| Formula | Space group | System | Theory | Remark | Result |
|---|---|---|---|---|---|
| amorphous In-Ga-O with In:Ga = 1:2 | - | O atom (bonded to 3 Ga; to 1 In and 3 Ga without the defect; 2.57 Å from the defect) at interstitial H (charge -1; as H on metal; nearest metals In at 1.8 Å, In at 2.0 Å, Ga at 2.7 Å, Ga at 2.9 Å and Ga at 3.0 Å) | HSE06 on r²SCAN geometries | such values missed their lab check; a learned potential made the glass; usually not the lowest form at this charge | electric quadrupole coupling constant C_Q of the O-17 nucleus 3.90 MHz |
| amorphous In-Ga-Zn-O (In:Ga:Zn = 3:2:1) | - | O atom (bonded to 2 In, 1 Ga and 1 Zn; 3.89 Å from the defect) at interstitial H (charge -1; as a hydroxyl; nearest metals Ga at 2.3 Å, Ga at 2.5 Å, In at 2.6 Å, In at 3.1 Å and In at 3.2 Å) | DFT (r2SCAN) | not checked against measurements; a learned potential made the glass; metals trap two of the electrons, and in HSE06 such forms are almost never as stable as charge +1; includes a lasting rearrangement of the glass; without the cell's charged background, about 0.2 eV higher per unit of positive charge; with the core hole its sign may differ | O 1s XPS binding energy shift (initial-state approximation) referenced to the mean of all O sites in the defect-free film 0.17 eV; initial-state O 1s core-level binding energy shift relative to the same atom in the defect-free structure -0.06 eV |
| elementary step SiH2Cl2* → SiHCl2* + H* on RuSi(110) (CsCl structure, Ru/Si termination) precovered with 12.3 O nm⁻² | - | cell cross-section 0.97 nm^2 | harmonic transition-state theory on r²SCAN+rVV10//rev-vdW-DF2 | the same calculation in rev-vdW-DF2 missed its lab check on clean surfaces' barriers; the surface itself rearranges; it may split as it lands; the layer has a lower arrangement that the search missed; the search may have missed a lower arrangement of the layer; may include a further rebuilding of the surface; no saddle, and the path may rise further | lg(k_fwd/s⁻¹) at 200 °C 9.7; lg(k_fwd/s⁻¹) at 300 °C 10.0; lg(k_fwd/s⁻¹) at 400 °C 10.3 |
| rutile germanium dioxide | P42/mnm | substitutional Ag impurity at the Ge site (AgGe), charge state -1, spin S = 1, roughly D2h local symmetry | hybrid DFT (HSE06) | - | spin population summed over all Ag atoms 0.94 electrons; spin population summed over all Ge atoms 0.01 electrons; spin population summed over all O atoms 1.04 electrons |
| zinc-blende boron phosphide | F-43m | substitutional Y impurity at the B site (YB), charge q = 0, with off-site relaxation of Y | HSE06 (partly with r²SCAN force constants) + T-matrix | not checked against measurements; from a small supercell, whose images affect the defect strongly | lowest-lying phonon scattering resonance frequency, phase-shift derived, sharp or broad 2.5 THz |
| oxygen vacancy with incorporated sulfur near the interface between amorphous Al2O3 and the amorphous InGaZnO4 beneath it | - | 0.7 Å deep in a-InGaZnO4, measured from interface 2 | DFT (r2SCAN) | one site in one model; one charge is only metastable; the glass itself may hold the carrier; the passivant doesn't stay bonded at the defect; includes a wider rearrangement of the stack; an unsure charge correction; its depth differs with its charge; the same calculation in HSE06 missed its lab check | ε(+6/+5) − E_VBM, a-InGaZnO4 2.39 eV |
| α-cristobalite SiO2(101) with 4.9 single silanols per nm² | - | reaction O-H* + Ti(C5Me5)(OMe)3 → O-Ti(OMe)3* + C5Me5H (first ligand exchange), 1.63 nm² cell | RPBE//r²SCAN+rVV10 | not checked against measurements | reactant adsorption energy (negative if bound) 0.00 eV; reaction energy from separated reactants to separated products -0.78 eV; ΔE_rxn (separated reactants → separated products, best site found) -0.63 eV; reaction energy from isolated reactants to adsorbed products (before desorption) 0.89 eV; E_des of the gas-phase product -1.67 eV |
| CF2O adsorbed on Rh(100) | - | - | rev-vdW-DF2 | this method missed its lab check on binding energies; some starts fell apart, so it may be short-lived | harmonic Gibbs free energy of adsorption at 10 Pa and 200 °C 0.52 eV; harmonic Gibbs free energy of adsorption at 10 Pa and 300 °C 0.78 eV; harmonic Gibbs free energy of adsorption at 10 Pa and 400 °C 1.04 eV |
| ferroelectric lithium niobate | - | substitutional Re impurity at the Nb site (ReNb) | r²SCAN with HSE06 band edges | a further charge may be stable | upper limit of the stable charge-state range 2 e; minimum stable charge q_min -1 e |
| monoclinic hafnium oxide | P21/c | substitutional Ta impurity at the Hf site complexed with H at an interstitial site (Ta_Hf–H_i), charge +1, spin 1/2, about C1 symmetry, nucleus: Hf with 7 O at 2.04 to 2.24 Å, 3.37 Å from the atom with the most spin | PBEsol on HSE06 geometries | this charge is never the stable one | atomic spin population (Voronoi partitioning) 0.022 electrons |
| α-alumina | R-3c | substitutional Ga impurity at the Al site complexed with the O self-interstitial (Ga_Al–O_i), charge state -1, total spin 1/2, approximate point group C1 | r²SCAN on HSE06 geometries | this charge is never the stable one | spin population summed over all Al atoms -0.02 electrons; spin population summed over all Ga atoms 0.00 electrons; spin population summed over all O atoms 1.01 electrons |
| amorphous In-Zn-O with In:Zn = 5:1 | - | O atom (bonded to 4 In and 1 Zn at 2.11 to 2.47 Å), defect-free quenched configuration #3 | LAK on r²SCAN geometries | such values missed their lab check; a learned potential made the glass | electric quadrupole coupling constant C_Q of the O-17 nucleus -2.50 MHz |
| amorphous In-Ga oxide (In:Ga = 3:1) | - | O atom (bonded to 4 In; 3.76 Å from the defect) at interstitial H (charge +1; as a hydroxyl; nearest metals Ga at 2.5 Å, In at 2.6 Å, In at 2.9 Å, In at 3.0 Å and In at 3.1 Å) | DFT (r2SCAN) | not checked against measurements; a learned potential made the glass; without the cell's charged background, about 0.2 eV higher per unit of positive charge; with the core hole its sign may differ | O 1s XPS binding energy shift (initial-state approximation) referenced to the mean of all O sites in the defect-free film -0.09 eV; initial-state O 1s core-level binding energy shift relative to the same atom in the defect-free structure 0.03 eV |
| interstitial H in amorphous In-Ga-Sn-Zn oxide (In:Ga:Sn:Zn = 2:1:1:2) | - | EF at the CBM, referenced to ½H2 | hybrid DFT (HSE06) | a learned potential made the glass; not checked against measurements | standard deviation over samples of the formation energy at the most stable site, charge +1 0.20 eV; standard deviation of the per-sample minimum formation energy over sites for q = -1 (non-hydride configurations excluded at q = -1) 0.31 eV |
| nickel disilicide (NiSi2) | Fm-3m | substitutional Ge impurity at the Si site (GeSi) | RPBE on r²SCAN geometries | not checked against measurements | Ge impurity formation energy, referenced to bulk Ge and bulk Si 0.44 eV |
| MgZn3Se4 | P-43m | Br on Se's site, an ordered alloy | r²SCAN with HSE06 band edges | this method missed its lab check | upper limit of the stable charge-state range 1 e; minimum stable charge q_min 0.00 e |
| amorphous In-Zn-O with In:Zn = 1:1 | - | O atom (bonded to 3 In; 2.45 Å from the defect) at interstitial H (charge -1; as a hydroxyl; nearest metals In at 2.6 Å, In at 2.7 Å, In at 3.2 Å, In at 3.2 Å and In at 3.4 Å) | LAK on r²SCAN geometries | such values missed their lab check; a learned potential made the glass; it may ionize in a larger cell; metals trap two of the electrons, and in HSE06 such forms are almost never as stable as charge +1 | electric quadrupole coupling constant C_Q of the O-17 nucleus -3.13 MHz |
| reaction (CH3)2NNH2* → N(CH3)2* + NH2* on Ru(0001) precovered with 1.3 dmbd per nm² | - | 1.59 nm² cell, dmbd: 2,3-dimethylbutadiene | harmonic transition-state theory on RPBE//rev-vdW-DF2 | any barrier to entering the layer is left out; may be too fast, as any rise to the separated fragments isn't counted | log10 of the unblocked reaction probability per gas-surface encounter at 300 °C (no blocking by the layer) -7.3 |
| gas-phase reaction TaBr4Cl + HCl → TaBr3Cl2 + HBr | - | - | ωB97M-V//ωB97X-D3(BJ) | - | transmission coefficient κ (Eckart tunneling, highest TS, 100 °C) 1.2; transmission coefficient κ (Eckart tunneling, highest TS, 200 °C) 1.1; transmission coefficient κ (Eckart tunneling, highest TS, 300 °C) 1.1; transmission coefficient κ (Eckart tunneling, highest TS, 400 °C) 1.1 |
| S_O near the a-HfO2/monolayer MoS2 interface | - | 3-coordinated site (all Hf) in amorphous HfO2, 1.2 Å away from interface 1 | HSE06+D3(BJ) | one site in one model; a metastable level; includes a wider rearrangement of the stack; this method missed its lab check; includes rebonding | vertical +1→0 CTL above the VBM of 1L MoS2 1.66 eV; relaxation energy after the vertical transition from charge +1 to 0 0.99 eV; offset ΔQ of the potential energy minima in the configuration coordinate diagram, +1/0 6.9 amu^½ Å |
| the reaction HfF4(g) + 4 SiH4(g) → HfSi2(s) + 2 SiF2(g) + 8 H2(g) | - | - | rev-vdW-DF2 | this method missed its lab check, putting depositions too far uphill | reaction energy from total electronic energies 2.07 eV; free energy change of the reaction at 200 °C, 1 bar of each gas -0.92 eV; free energy change of the reaction at 300 °C, 1 bar of each gas -1.48 eV; free energy change of the reaction at 400 °C, 1 bar of each gas -2.05 eV |
| amorphous In-Ga-O with In:Ga = 2:1 | - | O atom (bonded to 2 In and 1 Ga; 2.67 Å from the defect) at an O vacancy (charge 0; the missing O was bonded to 2 In and 2 Ga; nearest metals Ga at 1.6 Å, Ga at 1.7 Å, In at 2.6 Å, In at 2.8 Å and Ga at 3.4 Å) | HSE06 on r²SCAN geometries | such values missed their lab check; a learned potential made the glass; includes a lasting rearrangement of the glass | electric quadrupole coupling constant C_Q of the O-17 nucleus 5.15 MHz |
| 4H-silicon carbide | P63mc | substitutional vanadium impurity at the Si site, 4H polytype, charge -1, spin 1, on the quasi-cubic site of Si, about C3v symmetry, nucleus: C with 3 Si at 1.85 Å and 1 V at 2.06 Å, 2.06 Å from the atom with the most spin | PBEsol on HSE06 geometries | - | carbon-13 contact hyperfine coupling -12.3 MHz; ¹³C anisotropic hyperfine parameter b (A∥ = a + 2b) 0.50 MHz; atomic spin population (Voronoi partitioning) 0.009 electrons |
| Co(CH3N(CH3)CH2CHN(CH3)CH3) adsorbed on Co/Si-terminated CoSi2(110) | - | - | rev-vdW-DF2 | - | C–C bond length in the adsorbate 1.53 angstrom |
| Σ3 (22-1)/(001)[1-10] asymmetric tilt grain boundary in fcc Cu | - | tension along z (GB normal) at 0 K, εxx = εyy = 0, 42-site bicrystal, min. width 2.5 Å, inter-GB distance 13 Å, ENCUT = 450 eV, εzz referred to the pure bicrystal length, σzz > 0 for tension | RPBE | - | axial stress at an applied strain of 0% -0.6 GPa; axial stress at an applied strain of 3% 2.9 GPa; axial stress at an applied strain of 6% 6.3 GPa; axial stress at an applied strain of 9% 9.5 GPa; axial stress at an applied strain of 12% 12.0 GPa; axial stress at an applied strain of 15% 14.2 GPa |
| gas-phase dissociative ionization e⁻ + Mn(iPr-amd)2 → Mn(iPr-amd)⁺ + iPr-amd + 2 e⁻ | - | iPr-amd: N,N'-diisopropylacetamidinato | PBE0-D3(BJ)//ωB97X-D3(BJ) | not checked against measurements | thermodynamic threshold energy at 0 K 9.78 eV |
| gaseous TiCl4(NMe3) | - | name: tetrachloro(trimethylamine)titanium | G0W0@ωB97X-D3(BJ)//ωB97X-D3(BJ) | not checked against measurements | binding energy of occupied level 13 counted down from the HOMO, degenerate levels counted once 17.4 eV; binding energy of occupied level 14 counted down from the HOMO, degenerate levels counted once 20.8 eV; binding energy of occupied level 15 counted down from the HOMO, degenerate levels counted once 23.7 eV; binding energy of occupied level 16 counted down from the HOMO, degenerate levels counted once 24.4 eV; binding energy of occupied level 17 counted down from the HOMO, degenerate levels counted once 24.9 eV; binding energy of occupied level 18 counted down from the HOMO, degenerate levels counted once 29.7 eV |
| amorphous AlF3 | - | reaction Al* + TMEDA(g) → Al(TMEDA)* (TMEDA = tetramethylethylenediamine) at a top Al atom (originally bonded to 5 F), 1.39 nm² cell | r²SCAN+rVV10 | not checked against measurements; a state may be metastable; one site of one small amorphous model | ligand uptake energy (negative = exothermic) -2.11 eV |
| InGaZnO4 | P2/m | Li on Zn's site next to Zn on Ga's site, Ga and Zn ordered in rows, charge -1, spin 1/2, about C1 symmetry, nucleus: O with 1 Li at 1.95 Å and 3 In at 2.12 to 2.14 Å, 2.81 Å from the atom with the most spin | hybrid DFT (HSE06) | - | ¹⁷O HFC principal value Aii (lowest in magnitude) -2.24 MHz; oxygen-17 hyperfine interaction tensor eigenvalue with the middle absolute value -2.43 MHz; ¹⁷O principal hyperfine coupling constant (largest in magnitude) -18.4 MHz; core contribution to the ¹⁷O Fermi contact term 4.26 MHz |
| amorphous In-Ga-Zn-O (In:Ga:Zn = 3:1:1) | - | O atom (bonded to 2 In and 2 Zn; 2.75 Å from the defect) at interstitial H (charge +1; as a hydroxyl; nearest metals In at 2.5 Å, Ga at 2.6 Å, In at 2.7 Å, In at 2.7 Å and In at 2.7 Å) | DFT (r2SCAN) | such values missed their lab check; a learned potential made the glass | electric quadrupole coupling constant C_Q of the O-17 nucleus 2.94 MHz; η (EFG) 0.50 |
| bromellite (beryllium oxide) | - | substitutional Nb impurity at the Be site (NbBe) | DD-RSH-CAM | a charge may not be stable | minimum stable charge q_min -5 e |
| Si(100)-(2×1) slab with one OH at the same end of every dimer in a row and one H at the opposite end | - | C atom (in CH2; bonded to 2 H, and to 2 Si of the surface) of reacted CH2 (inserted into a surface Si-Si bond), θ = 0.85 nm⁻² | HSE06 ΔSCF on r²SCAN+rVV10 geometries | the surface is metastable, as it has a lower form; other products may be lower | C 1s core ionization energy (relative to the vacuum level of the surface with no adsorbate, calibrated using one experimental peak) 288.13 eV |